Ag₃TaS₂Te₂ (space group Cmm2, no. 35) | LDA | cell volume per atom: 27 Å³ per atom
Al (space group Fm-3m), Pb substituting for Al, 6.25% Pb | PBE | a-axis lattice constant: 4.137 Å | ⟨d_NN⟩ (dopant site, 12-fold coordination): 3.024 Å | relative change in volume per atom: 7.165 %